Task: estimate the PBEsol on HSE06 geometries result for the point defect N_{i} in IGZO (InGaZnO4) (space group P2/m, monoclinic) (Ga and Zn ordered in rows, charge +2, spin 1/2, about Cs symmetry, nucleus: In with 6 O at 2.10 to 2.39 Å, 3.07 Å from the atom with the most spin, mean of 2 alike) (remark: the isotropic part lacks core polarization).
Answer: isotropic hyperfine coupling constant a_iso for ¹¹⁵In 88.8 MHz and b(¹¹⁵In) (A∥ = a + 2b) 4.25 MHz

Q: What does HSE06 give for the point defect N_{i} in cubic indium sesquioxide (charge 0, spin 1/2, about C1 symmetry, nucleus: In with 5 O at 2.11 to 2.21 Å and 1 N at 2.40 Å, 2.4 Å from the atom with the most spin) (remark: the isotropic part lacks core polarization)?
A: The isotropic hyperfine coupling constant a_iso for ¹¹⁵In is 198 MHz and the b(¹¹⁵In) (A∥ = a + 2b) is 19.8 MHz.